{"formula": "orthorhombic Al4FeLa(0 0 1) surface", "sg": "Pmma, #51", "case": "20.7 Å thick film", "xc": "AM05", "density of states within about 0.2 eV of the Fermi level [states/eV per atom]": 0.640}
{"formula": "tetragonal In2Sc4O(0 0 1) surface", "sg": "I4/mmm, #139", "case": "15.1 Å thick film", "xc": "hybrid DFT (HSE06)", "remark": "doubtful: it includes the strain energy of another functional's geometry", "surface energy [J/m2]": 0.78}
{"formula": "TiVRhGa", "sg": "F-43m", "case": "(110) surface, 8.6 Å film", "xc": "DFT (PBEsol)", "density of states within about 0.2 eV of the Fermi level [states/eV per atom]": 0.805, "spin polarisation near the Fermi level [%]": 22.04, "largest spin moment on one atom [μB]": 2.094}
{"formula": "Bi3InSe6", "sg": "Cmc21", "xc": "r2SCAN+D3(BJ)-ATM", "remark": "doubtful", "mean electron effective mass [m_e]": 0.31}
{"formula": "tetragonal Hf3Te2", "sg": "I4/mmm, #139", "case": "sheet, 2-layer slab", "xc": "HISS", "calculated band gap [eV]": 0.00}
{"formula": "CsPH", "sg": "P1", "xc": "vdW-DF-cx", "calculated widest gap near the Fermi level [eV]": 2.077, "calculated gap between filled and empty levels [eV]": 2.077}
{"formula": "AlPtPd2", "sg": "C2/m", "xc": "hybrid DFT (HSE06)", "density of states within about 0.4 eV of the Fermi level [states/eV per atom]": 0.540}
{"formula": "orthorhombic ordered MgS0.2Se0.8(0 1 0) surface", "sg": "Immm, #71", "case": "5.4 Å thick film", "xc": "vdW-DF", "ionization energy [eV]": 5.45}